Computed values

GGA-PBEsol predicts that LaY$_{3}$Hf$_{4}$O$_{14}$ (R$\bar{3}$m) (-1% equibiaxial strain in (0001)) (remark: doubtful) has an orientationally averaged effective hole mass (harmonic average) of 0.753 m_e.
optB86b-vdW predicts that C$_{12}$H$_{6}$Se$_{6}$ (C2/c) (remark: doubtful) has an orientationally averaged effective hole mass (harmonic average) of 3.684 m_e.
GLLB-SC predicts that ordered Hf$_{0.75}$Zr$_{0.25}$S$_{2}$ (R$\bar{3}$m) has an orientationally averaged effective hole mass (harmonic average) of 0.434 m_e.
r²SCAN+rVV10 gives PbC$_{2}$O$_{4}$ (C2/c) ((010) in-plane biaxial strain of +1.6%, no out-of-plane cell relaxation) (remark: doubtful) an orientationally averaged effective hole mass (harmonic average) of 1.576 m_e.